DFT results

Task: estimate the LDA result for a 2D sheet of triclinic arsenic trisulfide in P-1, No. 2 (1 monolayer).
Answer: ionization energy 5.80 eV

Q: What does r2SCAN give for a (11-20)-oriented surface of rhombohedral MgZn4S5 in R3m, No. 160 (slab thickness = 7.8 Å)?
A: The electron affinity is 3.16 eV.